Formula	Case	Functional	Remark	Result
gaseous AsOI2	name: diiodooxoarsenic	G0W0@ωB97X-D3(BJ)//ωB97X-D3(BJ)	not checked against measurements	vertical ionization energy from occupied level 19 (counted from the HOMO, degenerate levels as one) 29.2 eV; vertical ionization energy from occupied level 20 (counted from the HOMO, degenerate levels as one) 30.1 eV
gaseous MoCpMe2	name: (cyclopentadienyl)dimethylmolybdenum	G0W0@ωB97X-D3(BJ)//ωB97X-D3(BJ)	not checked against measurements; a ground state's spin is unsure	vertical ionization energy from occupied level 19 (counted from the HOMO, degenerate levels as one) 20.6 eV; vertical ionization energy from occupied level 20 (counted from the HOMO, degenerate levels as one) 23.1 eV; vertical ionization energy from occupied level 21 (counted from the HOMO, degenerate levels as one) 27.5 eV
gaseous RuI3	name: ruthenium triiodide	G0W0@ωB97X-D3(BJ)//ωB97X-D3(BJ)	not checked against measurements	vertical ionization energy from occupied level 19 (counted from the HOMO, degenerate levels as one) 12.4 eV; vertical ionization energy from occupied level 20 (counted from the HOMO, degenerate levels as one) 12.9 eV; vertical ionization energy from occupied level 21 (counted from the HOMO, degenerate levels as one) 13.2 eV; vertical ionization energy from occupied level 22 (counted from the HOMO, degenerate levels as one) 21.0 eV; vertical ionization energy from occupied level 23 (counted from the HOMO, degenerate levels as one) 21.3 eV; vertical ionization energy from occupied level 24 (counted from the HOMO, degenerate levels as one) 21.5 eV
gaseous Co(EtCp)H	name: (ethylcyclopentadienyl)hydridocobalt	G0W0@ωB97X-D3(BJ)//ωB97X-D3(BJ)	not checked against measurements	vertical ionization energy from occupied level 19 (counted from the HOMO, degenerate levels as one) 13.8 eV; vertical ionization energy from occupied level 20 (counted from the HOMO, degenerate levels as one) 13.8 eV; vertical ionization energy from occupied level 21 (counted from the HOMO, degenerate levels as one) 13.9 eV; vertical ionization energy from occupied level 22 (counted from the HOMO, degenerate levels as one) 13.9 eV; vertical ionization energy from occupied level 23 (counted from the HOMO, degenerate levels as one) 13.9 eV; vertical ionization energy from occupied level 24 (counted from the HOMO, degenerate levels as one) 14.7 eV
gaseous SiF(OMe)2	name: fluorodimethoxosilicon	G0W0@ωB97X-D3(BJ)//ωB97X-D3(BJ)	not checked against measurements	vertical ionization energy from occupied level 19 (counted from the HOMO, degenerate levels as one) 36.9 eV
gaseous OsF4	name: osmium tetrafluoride	G0W0@ωB97X-D3(BJ)//ωB97X-D3(BJ)	not checked against measurements; a ground state's spin is unsure	vertical ionization energy from occupied level 19 (counted from the HOMO, degenerate levels as one) 37.3 eV
gaseous Mo(NtBu)(OH)2	name: (tert-butylimido)dihydroxomolybdenum	G0W0@ωB97X-D3(BJ)//ωB97X-D3(BJ)	not checked against measurements; a ground state's spin is unsure	vertical ionization energy from occupied level 19 (counted from the HOMO, degenerate levels as one) 30.2 eV
gaseous Sn(acac)	name: (acetylacetonato)tin	G0W0@ωB97X-D3(BJ)//ωB97X-D3(BJ)	not checked against measurements	vertical ionization energy from occupied level 19 (counted from the HOMO, degenerate levels as one) 19.6 eV; vertical ionization energy from occupied level 20 (counted from the HOMO, degenerate levels as one) 22.9 eV; vertical ionization energy from occupied level 21 (counted from the HOMO, degenerate levels as one) 24.2 eV; vertical ionization energy from occupied level 22 (counted from the HOMO, degenerate levels as one) 25.0 eV; vertical ionization energy from occupied level 23 (counted from the HOMO, degenerate levels as one) 31.7 eV